cubic Sr₆SnGeNF (#216), at the lattice parameters of Sr₆SnPbNF / r²SCAN / theoretical E_gap 0.28 eV
MgHg5S5Se (Cm) / PET-OMAD-S (machine-learned potential) / bulk modulus 56 GPa